Calculations on InGaS2 in P-6m2 with PBE+D3 yield a directionally averaged hole effective mass (harmonic mean) of 0.337 mₑ, a Hill-averaged shear modulus GH of 20.33 GPa, a Young's modulus (Voigt–Reuss–Hill average) of 51.18 GPa, a stiffness matrix element C11 of 89.01 GPa and a stiffness matrix element C12 of 27.03 GPa.
With PBE, we obtain for BaSnO2 in No. 99 a V/N of 19.4 Å^3/atom.
Calculations on In4GaAlN6 in No. 8 (-3.6% uniaxial strain along [100]) with r2SCAN yield a V/N of 13.6 Å^3/atom.
Calculations on CrTiCN in Cm (-0.75% biaxial strain in the (001) plane) with PBEsol yield a V/N of 8.9 Å^3/atom.
Calculations on AgAuB2C2 in No. 164 with rev-vdW-DF2 yield a unit-cell parameter a of 2.756 Å, a c-axis lattice parameter of 10.14 Å, a D_calc of 8.726 g cm⁻³, a nearest-neighbor distance averaged over all atoms of 1.969 Å, a shortest bond length from Au to its first coordination sphere of 2.756 Å and a longest Au–X distance (X = first-shell neighbor) of 2.756 Å.
With WC, we obtain for ordered Zr0.5Ti0.5Nb2N3 in No. 5 (at 3 GPa) an electronic density of states near the Fermi level (within about 0.4 eV) of 0.378 states/eV per atom.
With PET-OMAD-S (machine-learned potential), we obtain for NbAl2 in No. 139 (remark: without LO-TO splitting) a highest phonon wavenumber at q = 0 (without LO–TO splitting) of 316 cm⁻¹.
Calculations on Hf8C5 in No. 166 (-1% biaxial strain in the (0001) plane) with r2SCAN yield an electronic density of states near the Fermi level (within about 0.4 eV) of 0.379 states/eV per atom, a strain energy of 4.202 meV per atom and a mean biaxial stress (tension positive) of -4.436 GPa.
With PBE, we obtain for Fe2AsI in P-6m2 an electronic density of states near the Fermi level (within about 0.2 eV) of 0.989 states/eV per atom, a mean Fermi speed of 2.153 10⁵ m/s, a spin polarization P close to the Fermi level of -52.85 % and a maximum local spin moment of 1.908 Bohr magnetons.
With PET-MAD-S 1.6 (machine-learned potential), we obtain for SnSi4C3Ge2 in No. 160 (at 8 GPa) a V/N of 14.5 Å^3/atom.
Calculations on Fe4S3F5 in Cmcm with r2SCAN (remark: not the ground state) yield a magnetic moment per atom of 1.25 Bohr magnetons per atom.
Calculations on ordered PbS0.5Te0.25Se0.25 in No. 6 with LDA (remark: doubtful: the gap is so narrow that the bands may be inverted) yield an electron effective mass m* of 0.39 mₑ.
Calculations on PtAu in No. 166 (-0.8% biaxial strain in the (0001) plane) with PET-OMAD-S (machine-learned potential) yield a V/N of 15.8 Å^3/atom.
Calculations on SnSi5C6 in Pm (+0.75% biaxial strain in the (001) plane) with PBE0@PBE yield a computed bandgap energy of 2.48 eV.
Calculations on ordered Al0.5In1.5O3 in No. 146 (-1% biaxial strain in the (10-10) plane) with HSE06@PBE yield a computed minimum direct band gap of 3.212 eV.
Calculations on MnZrO2Br2 in No. 25 with r²SCAN+rVV10 yield a computed bandgap energy of 2.22 eV.